DFT results

SmScO3 in Pnma, at 600 K by DFT-r2SCAN -> cubic forces at classical thermal displacements percent of harmonic 20, four phonon percent of heat carrying phonons scattering 21, tunnelling percent of conductivity 26
kesterite-type CZGSe, calculated at 300 K by DFT-r2SCAN -> cubic forces at classical thermal displacements percent of harmonic 22, four phonon percent of heat carrying phonons scattering 14, tunnelling percent of conductivity 2
SrGa2O4 in P21/c, at 300 K by DFT-r2SCAN -> cubic forces at classical thermal displacements percent of harmonic 17, four phonon percent of heat carrying phonons scattering 18, tunnelling percent of conductivity 35
α-cobalt(II) sulfate, calculated at 600 K by r²SCAN+U -> cubic forces at classical thermal displacements percent of harmonic 18, four phonon percent of heat carrying phonons scattering 19, tunnelling percent of conductivity 13
rhombohedral ordered Ga0.8Al0.2Sb in R3m, rhombohedral, calculated at 300 K by r²SCAN+rVV10 -> cubic forces at classical thermal displacements percent of harmonic 17, four phonon percent of heat carrying phonons scattering 22, tunnelling percent of conductivity 0.00
rhombohedral K2Ti(IO3)6 in R-3, rhombohedral, calculated at 600 K by DFT-r2SCAN -> cubic forces at classical thermal displacements percent of harmonic 23, four phonon percent of heat carrying phonons scattering 16, tunnelling percent of conductivity 57
orthorhombic CdGeAsP in I212121, orthorhombic, calculated at 300 K by DFT-r2SCAN -> cubic forces at classical thermal displacements percent of harmonic 18, four phonon percent of heat carrying phonons scattering 12, tunnelling percent of conductivity 1
alpha-silicon nitride, calculated at 300 K by DFT-r2SCAN -> cubic forces at classical thermal displacements percent of harmonic 11, four phonon percent of heat carrying phonons scattering 2, tunnelling percent of conductivity 0.00